With DFT-PBEsol, we obtain for orthorhombic Co2MnY2 (Immm) (remark: without LO-TO splitting) a highest optical phonon frequency at Γ of 226 cm^-1. Calculations on Ta2NbSiC4 (P3m1) with MACE-MPA-0 (machine-learned potential) (remark: without LO-TO splitting) yield a highest optical phonon frequency at Γ of 562 cm^-1. Calculations on orthorhombic Ca3SrTe2S2 (Cmmm) (+1.5% biaxial strain in the (001) plane, other dimensions held) with DFT-PBEsol (remark: without LO-TO splitting) yield a highest optical phonon frequency at Γ of 255 cm^-1. Calculations on AuCdAlS3 (Cm) with SevenNet-0 (machine-learned potential) (remark: without LO-TO splitting) yield a highest optical phonon frequency at Γ of 424 cm^-1. Calculations on monoclinic MoZr5 (C2/m) with PET-OMat-S (machine-learned potential) (remark: without LO-TO splitting) yield a highest optical phonon frequency at Γ of 181 cm^-1. Calculations on cubic Ru4ZrMg (F-43m) (+1% biaxial strain in the (001) plane) with DFT-HSE06 (remark: without LO-TO splitting) yield a highest optical phonon frequency at Γ of 309 cm^-1. Calculations on monoclinic Pd2B (C2/m) with DFT-PBEsol (remark: without LO-TO splitting) yield a highest optical phonon frequency at Γ of 563 cm^-1. With DFT-HSE06, we obtain for cubic SnNi2Ta (Fm-3m) (remark: without LO-TO splitting) a highest optical phonon frequency at Γ of 186 cm^-1.